Simulation summary

- In$_{2}$O$_{3}$ (amorphous), In atom (bonded to 6 O; 3.25 Å from the defect) at interstitial H (charge +1; as a hydroxyl; nearest metals In at 2.6 Å, In at 2.6 Å, In at 2.9 Å, In at 3.0 Å and In at 3.2 Å): LAK on r2SCAN geometries (remark: such values missed their lab check, which had only other elements; a learned potential made the glass) ¹¹⁵In nuclear quadrupole coupling constant (C_Q) 255 MHz
- gas-phase dissociative ionization e⁻ + Si(OH)(OMe)2 → Si(OMe)2 + OH⁺ + 2 e⁻: ωB97M-V//ωB97X-D3(BJ) (remark: not checked against measurements) thermodynamic energy threshold E$_{thr}$ at 0 K 16.17 eV
- isolated Sn atom on free-standing monolayer h-BN with a 55-77 Stone-Wales defect, at its adsorption site for approach from above, sheet supercell of 72 atoms: HSE06+rVV10 on r2SCAN+rVV10 geometries (remark: the atom heals the defect) E$_{HOMO}$ − E$_{vac}$ (atom side) -5.67 eV, LUMO level, with the atom-side vacuum level as zero -2.38 eV
- SiH$_{3}$(ads) on W(110): rev-vdW-DF2 smallest bond length between Si of the adsorbate and W of the surface 2.50 Å, smallest bond length between H of the adsorbate and W of the surface 1.84 Å, length of the longest Si-H bond within the adsorbed species 1.77 Å
- amorphous Si3N4 with 4.3 NH2 and 4.3 NH per nm², (cyclopentadienyl)tris(dimethylamido)hafnium adsorbed on a full inhibitor layer of butylamine (bound by BuNH2 → C4H11N*; 1.7 per nm²), 1.16 nm² cell, gas at 10 Pa: transition-state theory on rev-vdW-DF2//r2SCAN+rVV10 (remark: not checked against measurements; one patch of a glass that a learned potential made; the slab has a lower form; with estimated vibrations) log10(θ) at adsorption-desorption equilibrium for the intact molecule, 250 °C, reactions ignored -7.0
- regular O atom near the a-HfO$_{2}$/a-InGaZn$_{4}$O$_{7}$ interface, 0.8 Å into the amorphous HfO2 from interface 2, total charge +1, reaction: O-H → H on another O, sought towards the channel's middle: r²SCAN (remark: one path at one site in one model; only H's modes are counted; not checked against measurements) zero-point energy contribution to the forward reaction barrier for hydrogen (¹H) -0.132 eV, change in forward barrier height due to zero-point energy, deuterated -0.093 eV, zero-point energy correction to the reverse barrier for hydrogen -0.144 eV, zero-point energy correction to the reverse barrier for deuterium -0.102 eV, zero-point energy contribution to ΔE of reaction, with hydrogen 0.012 eV, ΔZPE of reaction for D 0.009 eV
- AlSb (space group #216), arsenic-for-antimony substitution (As$_{Sb}$), uncharged defects, concentration 1×10^20 cm^-3: r2SCAN + T-matrix and Boltzmann transport (remark: this method missed its lab check) relative decrease in lattice thermal conductivity κ$_{L}$ at 300 K 39 %, increase in thermal resistivity at 300 K 10 m K/kW
- AlH$_{3}$(N(CH$_{3}$)$_{3}$) adsorbed on the Mo(110) surface: detailed balance with unit sticking on rev-vdW-DF2 (remark: this method missed its lab check on binding energies; some starts fell apart, so it may be short-lived) log10 k$_{des}$(200 °C) in s⁻¹ -19.6, log10 k$_{des}$(300 °C) in s⁻¹ -13.2, log10 k$_{des}$(400 °C) in s⁻¹ -8.7
- gas-phase dissociative ionization e⁻ + SiHMe(OEt)2 → SiHMe(OEt) + OEt⁺ (rearranged) + 2 e⁻: r2SCAN-D4//ωB97X-D3(BJ) (remark: not checked against measurements) thermodynamic energy threshold E$_{thr}$ at 0 K 11.17 eV
- ZrN (space group #225), unsupported (100) film with a thickness of 0.46 nm, made, 2 monolayers, 300 K, transport along [001]: r²SCAN (remark: not checked against measurements) conductance per unit width in the ballistic limit 7.42 G₀/nm, Sharvin conductance per unit cross section G$_{Sh}$/A 1.25 ×10¹⁵ S/m², specific ballistic conductance (G/A) divided by its bulk value 1.19, σ/σ$_{bulk}$ in the constant relaxation time approximation with τ = τ$_{bulk}$ 0.940
- 5-fold site on the ScF$_{3}$(100) surface, reaction Sc(OCH3)2* + F* + CH3OH(g) → Sc(OCH3)3* + HF(g) at a top Sc atom (originally bonded to 5 F), surface unit cell of 1.62 nm²: r2SCAN+rVV10 (remark: not checked against measurements; a state may be metastable) reaction energy ΔE for taking up the ligand 0.77 eV
- the gas-phase reaction Li(OiPr) → Li(OH) + propene: ωB97M(2)//PBE0-D3(BJ) (remark: not checked against measurements) ΔH_298K for the reaction 64.5 kJ mol⁻¹
- gas-phase dissociation GeMeEt⁺ → GeEt⁺ + CH3: ωB97M-V//ωB97X-D3(BJ) (remark: not checked against measurements) D(0 K) 1.79 eV
- amorphous InGaZnO$_{4}$ with a low mass density of 5.24 g cm⁻³, O atom (bonded to 1 In, 1 Ga and 1 Zn; 3.17 Å from the defect) at interstitial H (charge -1; as H on metal; nearest metals Ga at 1.5 Å, Ga at 2.8 Å, Zn at 3.0 Å, Ga at 3.1 Å and Zn at 3.7 Å): r²SCAN (remark: not checked against measurements; a learned potential made the glass; usually not the lowest form at this charge; without the cell's charged background, about 0.2 eV higher per unit of positive charge; with the core hole its sign may differ) initial-state contribution to the O 1s binding energy shift from the average over O atoms in the defect-free film -0.48 eV, initial-state O 1s core-level binding energy shift relative to the same atom in the defect-free structure -0.06 eV
- gaseous Ru(tBu-dad)⁺, doublet, cation of: (1,4-di-tert-butyl-1,4-diazabutadiene)ruthenium: ωB97X-D3(BJ) vibrational zero-point energy 7.912 eV
- bare Ge(100), with buckled dimers (p(2×2)), C atom (bonded to 2 H, C and S) of intact adsorbed EtSH, coverage 0.78 per nm²: r2SCAN ΔSCF on r2SCAN+rVV10 geometries (remark: not checked against measurements) initial-state part of the C 1s shift (relative to C bonded to 2 H, C and S in gaseous EtSH) 1.24 eV
- loss of one Sn atom from Sn(O$_{2}$CH) to give O$_{2}$CH in the gas phase: ωB97M-V//ωB97X-D3(BJ) (remark: not checked against measurements; an atom's spin-orbit lowering may be too small) bond dissociation energy at 0 K 4.15 eV
- MoO$_{2}$Cl adsorbate on the silicon-terminated (112) face of tetragonal-phase MoSi$_{2}$: detailed balance with unit sticking on r2SCAN+rVV10//rev-vdW-DF2 (remark: the same calculation in rev-vdW-DF2 missed its lab check on binding energies; the surface itself rearranges) log10 k$_{des}$(200 °C) in s⁻¹ -35.6, log10 k$_{des}$(300 °C) in s⁻¹ -26.1, log10 k$_{des}$(400 °C) in s⁻¹ -19.5
- CH$_{2}$C(N)CH$_{2}$O* → CH$_{2}$C(CH$_{2}$)N* + O* on Cu(111): optB88-vdW//rev-vdW-DF2 (remark: not checked against measurements) ΔE$_{r}$ (each adsorbed species calculated separately) 0.51 eV
- AlCl3 on amorphous SiO2 (4.1 F per nm²), coverage 0.69 × 10¹⁴ cm⁻², molecular state: rev-vdW-DF2//r2SCAN+rVV10 (remark: not checked against measurements; one small patch, and a learned potential made the glass; the surface is metastable, as it has a lower form) E$_{ad}$ referenced to 0.5 Al$_{2}$Cl$_{6}$ -0.07 eV
- gas-phase dissociative ionization e⁻ + GaMe2(SiCl3) → GaMe(SiCl3) + CH3⁺ + 2 e⁻: ωB97M-V//ωB97X-D3(BJ) (remark: not checked against measurements) thermodynamic energy threshold E$_{thr}$ at 0 K 12.91 eV
- a-In–Ga–Zn–O with cation ratio In:Ga:Zn = 1:3:2, Ga atom (bonded to 4 O; 3.69 Å from the defect) at interstitial H (charge +1; as a hydroxyl; nearest metals Zn at 2.2 Å, Zn at 2.4 Å, Ga at 2.4 Å, Zn at 2.5 Å and Zn at 2.5 Å): r²SCAN (remark: not checked against measurements; a learned potential made the glass; without the cell's charged background, about 0.2 eV higher per unit of positive charge; with the core hole its sign may differ) initial-state contribution to the Ga 1s binding energy shift from the average over Ga atoms in the defect-free film 0.06 eV, initial-state Ga 1s core-level binding energy shift relative to the same atom in the defect-free structure -0.03 eV
- clean (0001) surface of ruthenium, reaction Hf(NEtMe)4 → C12H31HfN4* + H* (by C-H scission; Hf(NEtMe)4 = tetrakis(ethylmethylamido)hafnium) at a full inhibitor layer of butanethiol (bound by BuSH → C4H9S* + ½ H2; 5.7 per nm²), 1.57 nm² supercell, gas pressure 10 Pa: transition-state theory on optB88-vdW//r2SCAN+rVV10 (remark: not checked against measurements; from a constrained structure, not a true saddle; with estimated vibrations) Arrhenius parameter E$_{a}$ for the rate constant from the adsorbed state at 250 °C 5.82 eV, lg(k/s⁻¹) for the reaction starting from the adsorbed state, 250 °C -46.3, log10 of the reaction probability per surface collision at 250 °C -59.1
- gaseous FeOBr⁺, quintet, cation of: bromooxoiron: ωB97X-D3(BJ) Fe Hirshfeld charge 0.88 e, O Hirshfeld charge -0.09 e, Br Hirshfeld charge 0.20 e, Hirshfeld spin on Fe 3.29, Hirshfeld spin on O 0.47, Hirshfeld spin on Br 0.24
- wurtzite GaN with 16.7% Zn and 16.7% Si on the cation sublattice, (0001) film, equibiaxial strain 0%, one SQS realization, cell contents Ga$_{32}$Zn$_{8}$Si$_{8}$N$_{48}$: LDA (remark: not checked against measurements) lattice constant a 3.124 Å, unit-cell parameter c 5.094 Å
- the reaction SiH2N(C(CH3)(NCH(CH3)2))(CH(CH3)2)* → iPr-amd* + SiH2* on Co(0001), iPr-amd: N,N'-diisopropylacetamidinate: harmonic transition-state theory on rev-vdW-DF2 (remark: this method missed its lab check on barriers; the barrier may be far too high, as the path may not begin at the reactant's lowest pose; further bonds break past the saddle) log10 of the forward rate constant in s⁻¹ at 200 °C 0.7, log10 of the forward rate constant in s⁻¹ at 300 °C 2.6, log10 of the forward rate constant in s⁻¹ at 400 °C 4.0, common logarithm of the rate constant of the back reaction in s⁻¹ per site, at 300 °C and unit coverages 1.5
- amorphous In-Ga-Zn oxide (In:Ga:Zn = 4:1:1), O atom (neighbours Zn at 1.94 Å (which has 5 O), In at 2.04 Å (6 O), In at 2.05 Å (5 O); 3.16 Å from the defect) at an O vacancy (charge 0; the missing O was bonded to 3 In and 1 Zn; nearest metals In at 1.9 Å, In at 2.0 Å, In at 2.4 Å, Zn at 2.7 Å and Ga at 3.6 Å), 1 eV broadening, energy scale calibrated to ZnO's measured peak: LAK with a full core hole on r2SCAN geometries (remark: such values missed their lab check; a learned potential made the glass; it may ionize in a larger cell) oxygen K-edge photoabsorption onset (defined by σ reaching 0.25 Mb) 531.31 eV, centre of gravity of the oxygen K-edge X-ray absorption spectrum over 528–548 eV 538.59 eV, O K-edge XAS peak position (1st of 4 peaks) 533.3 eV, O K-edge XAS peak position (peak 2 of 4) 536.3 eV, O K-edge XAS peak energy E$_{peak}$ (3rd of 4) 539.3 eV, O K-edge XANES peak energy (peak 4 of 4) 543.2 eV
- the gas-phase protolysis Rh(C2H4)2(acac) + CH3OH → Rh(C2H4)2(CH3O) + Hacac, Hacac: acetylacetone (enol), acac: acetylacetonate: collision-limit rate theory on PBE0-D3(BJ)//ωB97X-D3(BJ) (remark: the same calculation in ωB97M-V missed its lab check on rates; no saddle was found, and the real rate may be far lower) upper-bound log₁₀[k$_{∞}$(100 °C)/(cm³ molec⁻¹ s⁻¹)] -25.0, upper-bound log₁₀[k$_{∞}$(200 °C)/(cm³ molec⁻¹ s⁻¹)] -21.3, upper-bound log₁₀[k$_{∞}$(300 °C)/(cm³ molec⁻¹ s⁻¹)] -18.8, upper-bound log₁₀[k$_{∞}$(400 °C)/(cm³ molec⁻¹ s⁻¹)] -17.1
- amorphous In-Ga-Zn oxide (In:Ga:Zn = 1:1:2), O atom (bonded to 3 In and 1 Zn; 3.38 Å from the defect) at interstitial H (charge -1; as a hydroxyl; nearest metals Ga at 2.3 Å, Zn at 2.4 Å, Zn at 2.5 Å, Ga at 2.6 Å and In at 2.8 Å): LAK on r2SCAN geometries (remark: such values missed their lab check; a learned potential made the glass; metals trap two of the electrons, and in HSE06 such forms are almost never as stable as charge +1; includes a lasting rearrangement of the glass) C_Q(¹⁷O) -1.46 MHz
- isolated neutral Rb–I diatomic system, energy: CM frame, scattering: classical, potential: repulsive part, state: lowest found: scalar-relativistic ωB97M-V (remark: not checked against measurements) momentum-transfer cross section at 100 eV 5.90 Å², momentum-transfer cross section at 300 eV 3.52 Å², momentum-transfer cross section at 1000 eV 1.88 Å², momentum-transfer cross section at 3000 eV 0.983 Å²
- two-Si-backed N dangling-bond trap near Si$_{3}$N$_{4}$ on polar-face GaN, 1.8 Å into the amorphous Si3N4 from interface 2, the N face, (000-1), of GaN against Si3N4, total charge +1, reaction: among the atoms of N-H + H on an anion, a step that breaks N-H, N-Si and N-H and forms N-H, N-Si and N-H: HSE06 (remark: one path at one site in one model; not checked against measurements) reaction energy (negative = exothermic) -0.93 eV
- a-InZnO (In:Zn = 1:5), Zn atom (bonded to 4 O at 1.96 to 2.09 Å), defect-free, melt-quenched sample 2: HSE06 on r2SCAN geometries (remark: such values missed their lab check; a learned potential made the glass) ⁶⁷Zn NQCC (C_Q) 19.5 MHz